First-principles data

Experimentally, ZrO2 (tetragonal, P42/nmc) at ambient pressure has a band gap of 5.8 eV. According to HSEsol, tetragonal ZrO2 (at 7.5 GPa) has a calculated electronic band gap of 5.65 eV.
At the AM05 level, ordered CdS0.5Te0.5 [P-4m2] shows a calculated electronic band gap of 0.52 eV.